{"formula": "AZTS (Ag2ZnSnS4)", "sg": "I-42m", "case": "+0.5% biaxial strain in the (110) plane", "xc": "DFT-PBEsol", "volume [Å³ per atom]": 22.4}